According to r²SCAN ΔSCF, the O atom (of those within 4 Å) whose 1s level changes most at an O vacancy holding two H (charge 0) in low-density a-InGaZnO₄ (ρ = 5.24 g/cm³) (remark: not checked against measurements; a learned potential made the glass; some sites include a lasting rearrangement of the glass) has an O 1s ⟨ΔEb⟩ over 8 sites (zero at the mean O binding energy of the film without defects) of 0.07 eV, a minimum ΔEB(O 1s) over 8 sites, referenced to the mean for O in the defect-free film of -0.90 eV, a highest O 1s core-level shift among 8 sites, relative to the mean O 1s binding energy of the defect-free film of 0.82 eV and a 1σ spread of the O 1s core-level binding-energy shift over 8 sites of 0.53 eV.
According to PBEsol ΔSCF on HSE06 geometries, an O atom (bonded to 2 Si at 1.61 to 1.62 Å with an angle of 160°; at the interface) in a stack of SiO₂ on fully relaxed (001) Si₀.₂₅Ge₀.₇₅ (remark: atoms' shifts narrowly missed their lab check; one small model of the interface; the alloy is an ordered stand-in) has an O 1s chemical shift from the average binding energy in the bulk-like region of the amorphous SiO₂ of -1.12 eV, an initial-state O 1s CLS (vs. a-SiO₂ interior average) of -0.01 eV and a final-state screening component of the O 1s XPS shift from the mean line in the bulk-like region of the amorphous SiO₂ of -1.11 eV.
According to HSE06 ΔSCF on r²SCAN geometries, a F–vacancy defect pair (F_O–V_O) in alpha-alumina (charge +1, atom: O with 4 Al at 1.88 to 1.96 Å, 2.6 Å from the defect) (remark: such values missed their lab check) has a binding-energy shift of the O 1s photoemission peak from its position in the defect-free material of 0.50 eV.
According to r²SCAN ΔSCF, an O atom (of a hydroxyl; neighbours Zn at 2.01 Å (which has 4 O), Zn at 2.23 Å (4 O), Zn at 2.32 Å (4 O), In at 2.47 Å (6 O); H at 0.989 Å; 0.99 Å from the defect) at an O vacancy holding two H (charge +2; as one H on metal and a hydroxyl; the missing O was bonded to 2 In and 2 Zn; nearest metals Zn at 1.8 Å, Zn at 2.3 Å, In at 2.5 Å, In at 2.6 Å and Zn at 2.8 Å) in amorphous indium-zinc oxide (1:3 In:Zn) (remark: a learned potential made the glass; without the cell's charged background, about 0.2 eV higher per unit of positive charge) has an O 1s core-level shift (CLS) from the mean O binding energy in the pristine film of 1.46 eV.
According to r²SCAN ΔSCF on r²SCAN+rVV10 geometries, an O atom (bonded to C; O-C 1.16 Å) of intact adsorbed Co(CO)3(NO) on bare (010) surface of NiSi (space group Pnma, b < a and b < c) (surface coverage 0.89 nm⁻²) (remark: not checked against measurements; the thin slab distorts; the surface is metastable, as it has a lower form; partly dissociated, with a bond stretched by over 18%; a bond of the surface opens) has a ΔBE(O 1s) vs. O bonded to C in Co(CO)₃(NO)(g) (adsorbate-free surface work function Φ added) of -3.67 eV, an O 1s BE shift, initial-state part (adsorbate-free surface WF added, reference: O bonded to C in gas-phase Co(CO)₃(NO)) of -0.68 eV and an electronic relaxation part of the work-function-corrected oxygen 1s XPS shift vs. O attached to C in Co(CO)₃(NO) vapour (Φ of the adsorbate-free surface added) of -2.99 eV.
According to LAK ΔSCF on r²SCAN geometries, an O atom (neighbours Zn at 1.98 Å (which has 4 O), In at 2.14 Å (6 O), In at 2.23 Å (6 O), In at 2.24 Å (6 O)) in amorphous In-Ga-Zn oxide (In:Ga:Zn = 3:1:2) (defect-free, quenched sample 2) (remark: not checked against measurements; a learned potential made the glass) has an O 1s core-level shift (CLS) from the mean O binding energy in the pristine film of -0.07 eV.
At the LAK ΔSCF on r²SCAN geometries level, an O atom (neighbours Ga at 1.82 Å (which has 4 O), Zn at 1.85 Å (4 O), In at 2.22 Å (4 O); 3.37 Å from the defect) at an O vacancy (charge 0; the missing O was bonded to 3 In and 1 Ga; nearest metals Ga at 1.5 Å, In at 1.8 Å, In at 2.3 Å, In at 2.8 Å and In at 3.8 Å) in non-crystalline In–Ga–Zn oxide with [In]:[Ga]:[Zn] = 4:1:1 (remark: not checked against measurements; a learned potential made the glass) shows an O 1s core-level shift (CLS) from the mean O binding energy in the pristine film of 0.16 eV.
According to LAK ΔSCF on r²SCAN geometries, an O atom (neighbours Ga at 1.84 Å (which has 4 O), Ga at 1.87 Å (4 O), Zn at 2.01 Å (5 O)) in amorphous In-Ga-Zn oxide (In:Ga:Zn = 1:3:6) (defect-free, quenched sample 1) (remark: not checked against measurements; a learned potential made the glass) has an O 1s core-level shift (CLS) from the mean O binding energy in the pristine film of 0.27 eV.